Calculated properties

| Crystal | Case | Theory | ¹⁴N principal hyperfine coupling constant (smallest in magnitude) [MHz] | Principal component of A(¹⁴N) with the second-largest magnitude [MHz] | A(¹⁴N) principal value (largest in magnitude) [MHz] | Core-polarization contribution to the ¹⁴N isotropic hyperfine coupling constant [MHz] |
|---|---|---|---|---|---|---|
| w-AlN | beryllium incorporated on the aluminum sublattice complexed with zinc incorporated on the aluminum sublattice, charge -1, spin 1/2, about Cs symmetry, nucleus: N with 1 Be at 1.84 Å and 3 Al at 1.87 Å, 2.78 Å from the atom with the most spin | hybrid DFT (HSE06) | 5.65 | 5.72 | 19.7 | -4.49 |